According to HSE06-D3(BJ)//r²SCAN+rVV10, the reaction Hf* + Hacnac(g) → Hf(acnac)* + H* (on O) (acnac = 4-iminopent-2-en-2-olate) at a top Hf atom (originally bonded to 5 O) on a-HfO2 surface, no adsorbates (surface unit cell of 1.19 nm²) (remark: not checked against measurements; one patch of a glass that a learned potential made) has a ΔE of ligand uptake of -3.12 eV. At the r²SCAN+rVV10 level, the reaction CuCl* + pyridine(g) → CuCl(py)* (py = pyridine) at the added Cu atom (originally bonded to 3 Cu) on Cu(111) with an adatom (1.37 nm² cell) (remark: not checked against measurements) shows a ΔE of ligand uptake of -1.53 eV. According to r²SCAN+rVV10, the reaction Ga* + DME(g) → Ga(DME)* (DME = 1,2-dimethoxyethane) at a top Ga atom (originally bonded to 3 F and 2 O) on fluorinated β-Ga2O3(010) with 11.6 F/nm² (surface unit cell of 1.37 nm²) (remark: not checked against measurements; the surface is metastable, as it has a lower form) has a ΔE of ligand uptake of -2.19 eV. At the r²SCAN+rVV10 level, the reaction Ni* + DME(g) → Ni(DME)* (DME = 1,2-dimethoxyethane) at a top Ni atom (originally bonded to 5 Cl) on NiCl2(10-14) (surface unit cell of 1.44 nm²) (remark: not checked against measurements) shows a ΔE of ligand uptake of -1.24 eV. According to ωB97M-V//r²SCAN+rVV10, the reaction Al(NMe2)2* + F* + Ga(NMe2)3(g) → Al(NMe2)3* + GaF(NMe2)2(g) at the added Al atom (originally bonded to 5 F) on α-AlF3(01-12) with a single AlF3 ad-unit (surface unit cell of 1.92 nm²) (remark: not checked against measurements) has a ΔE of ligand uptake of 0.53 eV. At the RPBE//r²SCAN+rVV10 level, the reaction Si* + F* + HCOOH(g) → Si(HCOO)* + HF(g) at a top Si atom (originally bonded to 3 N and 1 F) on β-phase Si3N4(0001) with surface densities of 6.0 nm⁻² for fluorine and 6.0 nm⁻² for NH (surface unit cell of 1.50 nm²) (remark: not checked against measurements) shows a ΔE of ligand uptake of 0.95 eV. At the r²SCAN+rVV10 level, the reaction Al(CH3)2* + F* + CH4(g) → Al(CH3)3* + HF(g) at a top Al atom (originally bonded to 3 O and 3 F) on fluorinated α-phase Al2O3(0001) with 15.3 F per square nanometre (surface unit cell of 1.37 nm²) (remark: not checked against measurements) shows a ΔE of ligand uptake of 3.79 eV. At the HSE06-D3(BJ)//r²SCAN+rVV10 level, the reaction Co(PEt3)* + PEt3(g) → Co(PEt3)2* at a top Co atom (originally bonded to 5 Cl) on CoCl2(10-14) (surface unit cell of 1.49 nm²) (remark: not checked against measurements; another spin state is close in energy; crowded by its periodic images) shows a ΔE of ligand uptake of -0.60 eV.